First-principles data

compound; system; method; remark; result
CH3C(CH2)NCCH3(a) → CH3CNC(CH2)CH2(a) + H(a) on the Al-terminated (001) face of θ-CuAl2; -; harmonic transition-state theory on RPBE//rev-vdW-DF2; -; "log10 of the forward rate coefficient in s⁻¹ at 200 °C 0.7; log10 of the forward rate coefficient in s⁻¹ at 300 °C 2.9; log10 of the forward rate coefficient in s⁻¹ at 400 °C 4.4; 300 °C reverse rate constant per site at unit coverages, log10(k/s⁻¹) 4.6"
Al(C2H5)2(a) → Al(C2H5)(a) + C2H5(a), RhAl(110), Al/Rh termination; -; harmonic transition-state theory on rev-vdW-DF2; this method missed its lab check on barriers; "log10 of the forward rate coefficient in s⁻¹ at 200 °C 11.2; log10 of the forward rate coefficient in s⁻¹ at 300 °C 11.5; log10 of the forward rate coefficient in s⁻¹ at 400 °C 11.7; 300 °C reverse rate constant per site at unit coverages, log10(k/s⁻¹) 8.7"
COOH* → CO2* + H* on the Si-terminated CoSi2(111) surface; -; harmonic transition-state theory on optB88-vdW//rev-vdW-DF2; the same calculation in rev-vdW-DF2 missed its lab check on barriers; "log10 of the forward rate coefficient in s⁻¹ at 200 °C 4.1; log10 of the forward rate coefficient in s⁻¹ at 300 °C 5.7; log10 of the forward rate coefficient in s⁻¹ at 400 °C 6.8; 300 °C reverse rate constant per site at unit coverages, log10(k/s⁻¹) 1.9"
the reaction CHC(O)O* → CO2* + CH* on Ru(10-11); -; harmonic transition-state theory on r2SCAN+rVV10//rev-vdW-DF2; the same calculation in rev-vdW-DF2 missed its lab check on barriers; "log10 of the forward rate coefficient in s⁻¹ at 200 °C 7.9; log10 of the forward rate coefficient in s⁻¹ at 300 °C 8.8; log10 of the forward rate coefficient in s⁻¹ at 400 °C 9.5; 300 °C reverse rate constant per site at unit coverages, log10(k/s⁻¹) -2.2"
dissociation of Ir(acac)2* into Ir(CH3C(O)CC(CH3)O)(acac)* and H* on the Ir(111) surface; acac: acetylacetonate; harmonic transition-state theory on optB88-vdW//rev-vdW-DF2; the same calculation in rev-vdW-DF2 missed its lab check on barriers; "log10 of the forward rate coefficient in s⁻¹ at 200 °C 5.0; log10 of the forward rate coefficient in s⁻¹ at 300 °C 6.2; log10 of the forward rate coefficient in s⁻¹ at 400 °C 7.1; 300 °C reverse rate constant per site at unit coverages, log10(k/s⁻¹) 0.7"
surface reaction SiI2N(C(CH3)(NCH(CH3)2))(CH(CH3)2)(ads) → SiIN(C(CH3)(NCH(CH3)2))(CH(CH3)2)(ads) + I(ads) on NiSi(111) with Ni/Si termination; -; harmonic transition-state theory on optB88-vdW//rev-vdW-DF2; "the same calculation in rev-vdW-DF2 missed its lab check on barriers; the saddle has no imaginary mode on a rigid slab; close to its periodic image, so may depend on the cell's size"; "log10 of the forward rate coefficient in s⁻¹ at 200 °C 11.6; log10 of the forward rate coefficient in s⁻¹ at 300 °C 11.8; log10 of the forward rate coefficient in s⁻¹ at 400 °C 11.9"
ScI2* + H* → ScI* + HI* on Al3Sc(111) (Al/Sc termination); -; harmonic transition-state theory on RPBE//rev-vdW-DF2; no saddle, and the path may rise further; "200 °C forward rate constant per site at unit coverages, log10(k/s⁻¹) -12.4; 300 °C forward rate constant per site at unit coverages, log10(k/s⁻¹) -7.7; 400 °C forward rate constant per site at unit coverages, log10(k/s⁻¹) -4.3"
dissociation of adsorbed Mo(NH2)(OH) into adsorbed MoO(NH2) and H on Mo/N-terminated β-Mo2N(001); -; harmonic transition-state theory on optB88-vdW//rev-vdW-DF2; "the same calculation in rev-vdW-DF2 missed its lab check on barriers; the program warned about an electronic state"; "log10 of the forward rate coefficient in s⁻¹ at 200 °C 5.5; log10 of the forward rate coefficient in s⁻¹ at 300 °C 6.8; log10 of the forward rate coefficient in s⁻¹ at 400 °C 7.8"
Ti(NH2)F2(a) → TiF2(a) + NH2(a), TiN(100), N/Ti termination; -; harmonic transition-state theory on optB88-vdW//rev-vdW-DF2; the same calculation in rev-vdW-DF2 missed its lab check on barriers; "log10 of the forward rate coefficient in s⁻¹ at 200 °C -0.4; log10 of the forward rate coefficient in s⁻¹ at 300 °C 1.9; log10 of the forward rate coefficient in s⁻¹ at 400 °C 3.6; 300 °C reverse rate constant per site at unit coverages, log10(k/s⁻¹) 9.8"
the reaction TiBr4* + Al* → TiBr3* + AlBr* on Al-terminated Al3Ti(110); -; harmonic transition-state theory on rev-vdW-DF2; "this method missed its lab check on barriers; the program warned about an electronic state"; "200 °C forward rate constant per site at unit coverages, log10(k/s⁻¹) 7.3; 300 °C forward rate constant per site at unit coverages, log10(k/s⁻¹) 8.3; 400 °C forward rate constant per site at unit coverages, log10(k/s⁻¹) 9.1; 300 °C reverse rate constant per site at unit coverages, log10(k/s⁻¹) 7.3"
reaction Mo(CH2CHCH2)Cp(CO)2* → Mo(CH2CHCH)Cp(CO)2* + H* on Mo(110) precovered with 1.7 CH2CHCH2 per nm²; 1.75 nm² surface supercell; harmonic transition-state theory on r2SCAN+rVV10//rev-vdW-DF2; "the same calculation in rev-vdW-DF2 missed its lab check on clean surfaces' barriers; an adsorbed state may be short-lived; may be too fast, as any rise to the separated fragments isn't counted"; "log10 of the forward rate coefficient in s⁻¹ at 200 °C 9.4; log10 of the forward rate coefficient in s⁻¹ at 300 °C 10.1; log10 of the forward rate coefficient in s⁻¹ at 400 °C 10.7"
the reaction Co(tmeda)Cl2* + AlCl2* → Co(tmeda)Cl* + AlCl3* on Al/Co-terminated CoAl(110); tmeda: tetramethylethylenediamine; harmonic transition-state theory on r2SCAN+rVV10//rev-vdW-DF2; "the same calculation in rev-vdW-DF2 missed its lab check on barriers; the energy of spin polarization is rev-vdW-DF2's; a lower minimum lies just before the saddle; only an estimate, as no saddle converged; the slab's lower magnetic state isn't used"; "200 °C forward rate constant per site at unit coverages, log10(k/s⁻¹) 12.5; 300 °C forward rate constant per site at unit coverages, log10(k/s⁻¹) 12.4; 400 °C forward rate constant per site at unit coverages, log10(k/s⁻¹) 12.3"
elementary step Al(CH3)F2* + * → AlF2* + CH3* on Al-terminated Al3Ta(110); -; harmonic transition-state theory on r2SCAN+rVV10//rev-vdW-DF2; the same calculation in rev-vdW-DF2 missed its lab check on barriers; "log10 of the forward rate coefficient in s⁻¹ at 200 °C 1.4; log10 of the forward rate coefficient in s⁻¹ at 300 °C 3.4; log10 of the forward rate coefficient in s⁻¹ at 400 °C 4.7; 300 °C reverse rate constant per site at unit coverages, log10(k/s⁻¹) 11.2; common logarithm of the reaction probability per molecule striking the surface from the gas at 300 °C 0.0"
N(CH3)2(a) → CH3NCH2(a) + H(a) on the Si-terminated (112) face of the tetragonal polymorph of WSi2; -; harmonic transition-state theory on RPBE//rev-vdW-DF2; -; "log10 of the forward rate coefficient in s⁻¹ at 200 °C -0.6; log10 of the forward rate coefficient in s⁻¹ at 300 °C 1.6; log10 of the forward rate coefficient in s⁻¹ at 400 °C 3.2"
chlorine transfer from adsorbed SiHCl3 to the Si-terminated (10-11) surface of hexagonal MoSi2 to form adsorbed SiHCl2; -; harmonic transition-state theory on RPBE//rev-vdW-DF2; "the saddle is mainly another motion than the bond's breaking; further bonds break past the saddle; the reactant is unbound in this method, so this means little"; "log10 of the forward rate coefficient in s⁻¹ at 200 °C 5.1; log10 of the forward rate coefficient in s⁻¹ at 300 °C 6.3; log10 of the forward rate coefficient in s⁻¹ at 400 °C 7.1"
reaction TaCp(CO)* → Ta(Cp)* + CO* on N-terminated ε-TaN(10-11); -; harmonic transition-state theory on rev-vdW-DF2; "this method missed its lab check on barriers; an earlier saddle may be higher"; "log10 of the forward rate coefficient in s⁻¹ at 200 °C -1.1; log10 of the forward rate coefficient in s⁻¹ at 300 °C 1.4; log10 of the forward rate coefficient in s⁻¹ at 400 °C 3.3; 300 °C reverse rate constant per site at unit coverages, log10(k/s⁻¹) 10.3"